Simulation summary

r2SCAN ΔSCF on r2SCAN+rVV10 geometries run on Ru(0001) with 1 ML of H in fcc sites, surface Ru atom (bonded to 3 H and 9 Ru, and to N of the adsorbate; 0.1 Å above the adsorbate-free surface's top heavy atom) beside intact adsorbed N2H4, adsorbate coverage of 0.99 per nm² finished: ruthenium 3d5/2 electron binding energy below the Fermi level after calibration against a single experimental peak = 279.98 eV, Ru 3d5/2 core-level shift with respect to the substrate line = -0.02 eV, initial-state contribution to the Ru 3d5/2 core-level shift relative to the substrate peak = 0.05 eV, final-state relaxation term in BE(Ru 3d5/2) − BE(substrate Ru 3d5/2) = -0.07 eV